DFT results

Compound; Space group; Functional; Result
Sc5Se6; C2/m; r²SCAN; cell volume per atom 21.9 Å^3/atom
Ni2AuSn4; R-3m; r²SCAN+rVV10; "density ρ 9.64 g/cm^3; E_compound − E_competing phases -9 meV atom⁻¹; atomisation energy per atom 4.14 eV/atom; density of states at the Fermi level 0.34 per eV per atom"